Relaxed structures from a DFT study of Au on In's site in InAl3P4 (P-43m)

They can include metastable forms and reference structures, such as a clean host or a free molecule. Learned potentials proposed many of the starting structures, and made any amorphous part.

A periodic cell (Al18AuIn5P24, charge -1, net moment 1 μB), relaxed in DD-RSH-CAM:
48
Lattice="-5.5794 -5.5794 5.5794 -5.5794 5.5794 5.5794 -5.5794 0 -11.1589" pbc="T T T"
Al -8.307 -0.034 -8.378
P -9.683 -1.444 -7.036
P -7.039 1.453 -7
Al -8.417 -2.812 -5.56
In -11.15 -0.014 -5.574
In -5.571 -0.004 -5.552
Al -8.429 2.803 -5.596
Au -11.14 5.53 -5.578
P -9.824 -4.12 -4.16
P -7.045 -1.469 -4.107
P -12.622 -1.442 -4.108
P -9.714 1.449 -4.099
P -12.545 4.14 -4.119
Al -11.185 -2.79 -2.775
Al -8.377 -0.005 -2.775
Al -11.203 2.775 -2.774
Al -5.583 2.787 -2.784
Al -2.695 0.006 -2.739
P -7.058 -4.131 -1.477
P -4.075 -1.472 -1.452
P -9.712 -1.461 -1.434
P -12.651 1.433 -1.431
P -7.025 1.442 -1.444
P -9.716 4.108 -1.444
Al -8.364 -2.793 0.01
In -11.187 -0.015 0.019
In -5.538 -0.014 -0.01
Al -8.366 2.788 0.005
P -7.01 -1.461 1.449
P -4.076 1.425 1.445
P -9.668 -4.134 1.494
P -12.649 -1.469 1.47
P -9.703 1.441 1.46
P -7.011 4.105 1.455
Al -5.543 -2.79 2.791
Al -14.03 0.011 2.751
Al -8.351 -0.01 2.789
Al -11.143 2.792 2.798
Al -5.526 2.771 2.783
P -9.679 -1.475 4.12
P -7.011 1.447 4.112
P -4.177 4.13 4.126
P -6.905 -4.123 4.177
Al -8.31 -2.815 5.579
In -11.151 -0.008 5.565
Al -8.294 2.801 5.614
P -9.687 1.452 7.016
Al -8.419 -0.031 8.396

A periodic cell (Al18AuIn5P24, charge -1, atomic moments summing to 0.6 μB), relaxed in r2SCAN:
48
Lattice="-5.5794 -5.5794 5.5794 -5.5794 5.5794 5.5794 -5.5794 0 -11.1589" pbc="T T T"
Al -8.303 -0.026 -8.385
P -9.676 -1.441 -7.038
P -7.05 1.457 -6.997
Al -8.428 -2.828 -5.56
In -11.159 -0.02 -5.569
In -5.582 -0.005 -5.559
Al -8.437 2.806 -5.589
Au -11.142 5.54 -5.585
P -9.829 -4.138 -4.148
P -7.049 -1.479 -4.113
P -12.622 -1.441 -4.105
P -9.713 1.44 -4.099
P -12.516 4.148 -4.119
Al -11.182 -2.793 -2.773
Al -5.57 -2.787 -2.772
Al -8.367 -0.006 -2.777
Al -11.198 2.764 -2.768
Al -2.698 0.018 -2.739
P -7.054 -4.133 -1.465
P -4.072 -1.47 -1.457
P -9.71 -1.456 -1.436
P -12.648 1.422 -1.423
P -7.015 1.447 -1.448
P -9.719 4.102 -1.439
Al -8.37 -2.796 0.012
In -11.184 -0.014 0.025
In -5.532 -0.016 -0.007
Al -8.358 2.789 0.007
P -7.016 -1.461 1.446
P -4.073 1.432 1.441
P -9.679 -4.137 1.488
P -12.658 -1.456 1.47
P -9.704 1.45 1.465
P -7.006 4.112 1.459
Al -11.161 -2.782 2.785
Al -5.549 -2.785 2.793
Al -14.032 0.016 2.767
Al -8.355 -0.012 2.791
Al -5.528 2.768 2.785
P -9.681 -1.474 4.124
P -7.017 1.447 4.115
P -4.19 4.137 4.133
P -6.902 -4.126 4.164
Al -8.298 -2.816 5.571
In -11.141 0 5.569
Al -8.286 2.814 5.611
P -9.684 1.468 7.014
Al -8.424 -0.022 8.391
